[sX-LDA] MgZn2Hg3Se4Te2 (Cm) (remark: doubtful: it includes the strain energy of another functional's geometry): energy relative to the composition-weighted average of MgZn₅Se₄Te₂ and MgHg₅Se₄Te₂ in their P31m forms = -2.469 meV per atom